Computed values

(40-1)-oriented V<sub>8</sub>NH<sub>2</sub> surface (C2/m) by r2SCAN meta-GGA -> surface energy γ 2.58 J/m2
Zn2TeSe (R3m) by r2SCAN meta-GGA -> modulus of rigidity (G) 27 GPa, Young's modulus of elasticity 70 GPa